Calculated properties

DFT (r2SCAN) predicts that Mg2TaRu [P4/nmm, tetragonal] has an average volume per atom of 18.2 A^3/atom.

DFT (r2SCAN) gives YGe3 [P-62m, hexagonal] a net magnetization of 0.00 μB/atom.

DFT (r2SCAN) predicts that H in an interstitial position in Li3Sn [Fm-3m, cubic] has an interstitial hydrogen binding energy of -0.22 eV, a relaxation volume Ω_rel of an interstitial hydrogen atom of 7.0 Å³ and a ΔM_tot of the cell on adding one H atom of 0.00 μ_B.

DFT (r2SCAN) gives Ti7Cd2Ga2B8 [Pmn21, orthorhombic] an enthalpy of formation of -0.75 eV/atom.